SOGGA predicts that IrPTe (space group Pmn2<sub>1</sub>, #31) has a frequency of the lowest Γ-point optical mode (negative values denote imaginary frequencies) of 101.0 1/cm.
DFT-r2SCAN gives a neutral W-on-Ta antisite in TaW4 (space group I4/m) (25-atom cell) a density of states N(E) averaged over approximately E<sub>F</sub> ± 0.4 eV of 0.356 states/eV per atom.